Calculated properties

With r²SCAN, we obtain for monolayer CuInP2Se6 with a CuInP2S6-type structure (with +2% strain applied biaxially, initialized polar and then relaxed, upward dipole) (remark: the same calculation in r2SCAN+rVV10 missed its lab check) a Δz of the mobile cation above the central plane of 1.337 Å.